Calculated properties

compound; system; theory; remark; ¹¹⁵In C_Q [MHz]; electric field gradient asymmetry parameter
a-InGaZnO4 obtained at a quenching rate of 3 K ps⁻¹; "In atom (bonded to 5 O and 1 H; to 5 O without the defect; 2.18 Å from the defect) at interstitial H (charge -1; as H on metal; nearest metals Zn at 1.7 Å, Zn at 1.9 Å, In at 2.2 Å, Ga at 2.7 Å and Ga at 3.1 Å)"; r2SCAN; "such values missed their lab check, which had only other elements; a learned potential made the glass; usually not the lowest form at this charge; includes a lasting rearrangement of the glass"; 201; 0.04